Crystal, Case, Method, Remark, "log10 of the net rate per site in s⁻¹ at 150 °C, ignoring competing reactions", "log10 of the net rate per site in s⁻¹ at 250 °C, ignoring competing reactions", "log10 of the net rate per site in s⁻¹ at 350 °C, ignoring competing reactions"
pristine Ru(0001), "reaction Ru(chd)(CO)3 → Ru(chd)(CO)2* + CO* (Ru(chd)(CO)3 = tricarbonyl(1,3-cyclohexadiene)ruthenium) at a full inhibitor layer of butanethiol (bound by BuSH → C4H9S* + ½ H2; 5.7 per nm²), 1.57 nm² cell, gas at 10 Pa", transition-state theory on r²SCAN+rVV10, "not checked against measurements; a spectator ligand has slipped on or left its metal; from a constrained structure, not a true saddle; the inhibitors move aside, over an unknown barrier; the top may be a constrained point on the way into the layer; with estimated vibrations", -38.0, -31.2, -26.5